Computed values

Q: What does r2SCAN+rVV10 give for TaRh2Te6 in C2/m?
A: The 5p-projected electron count per Te site in the occupied bands is 4.1 and the DOS-weighted average of E − EF over occupied Te 5p states is -3.49 eV.

Task: estimate the r2SCAN+U result for ZnFeGeO4 in P4122.
Answer: theoretical min. direct gap 1.58 eV

Q: What does r2SCAN give for UIrGe2 in Immm?
A: The enthalpy of formation is -0.64 eV/atom.

Q: What does r2SCAN give for Y2TiPt3Ge4 in P-4m2?
A: The electric field gradient Vzz at Y is 3.51 ×10²¹ V/m², the electric field gradient asymmetry η at the yttrium nucleus is 0.57 and the electric field gradient Vzz at Ti is 0.03 ×10²¹ V/m².

Task: estimate the r2SCAN result for TaVGe4 in C2/m.
Answer: lightness (L*) 78, CIELAB a* -2, CIELAB b* (+ yellow, − blue) -1 and C* 2

Task: estimate the r2SCAN result for Y2Pt4SnSi3 in P-4m2.
Answer: small-sphere absorption in water over the 400–700 nm range 19 μm²/μm³ and small-sphere absorption in water over the 700–1350 nm range 8.7 μm²/μm³

Q: What does r2SCAN give for LaIr2Zn3 in P6/mmm?
A: The 3d-projected electron count per Zn site in the occupied bands is 9.9 and the DOS-weighted average of E − EF over occupied Zn 3d states is -7.46 eV.

Q: What does r2SCAN give for La2O in P4/mmm?
A: The C11 is 102 GPa, the C12 is 52.9 GPa, the C13 is 62.0 GPa, the C33 is 111 GPa, the C44 is 39.9 GPa and the C66 is 24.9 GPa.

Q: What does r2SCAN+rVV10 give for Sr2AuP in P21/m?
A: The average Bader charge of Sr is 1.41 e, the average Bader charge of Au is -1.12 e and the average Bader charge of P is -1.70 e.

Q: What does r2SCAN+U+rVV10 give for CrGe2Br6 in C2/m?
A: The nearest-neighbour Cr–Br distance is 2.52 Å and the nearest-neighbour Ge–Br distance is 2.59 Å.

As measured, MnCO3 (R-3c) has a density of 3.72 g/cm³ (rhodochrosite).
Q: What does r2SCAN+U give for rhodochrosite (manganous carbonate)?
A: The formation energy relative to the convex hull is 0.0 meV atom⁻¹ and the ρ is 3.70 g/cm³.

Q: What does r2SCAN+U+rVV10 give for Rb2InCrI6 in I4/m?
A: The V/N is 39.5 Å³/atom.